Computed values

Dy5Ir4Si10 [P4/mbm] / r2SCAN meta-GGA / resistivity–mean free path product along the worst axis 44.9 ×10⁻¹⁶ Ω m²
Ag2 Bi1 Sn1 [Pbcm, #57] / r²SCAN+rVV10 / resistivity–mean free path product along the worst axis 16.1 ×10⁻¹⁶ Ω m²
In1 Rh2 W1 [P4/mmm, #123] / r2SCAN meta-GGA / resistivity–mean free path product along the worst axis 10.9 ×10⁻¹⁶ Ω m²
C1 Ca1 Co2 P1 [Cmcm, #63] / r2SCAN meta-GGA / resistivity–mean free path product along the worst axis 27.3 ×10⁻¹⁶ Ω m²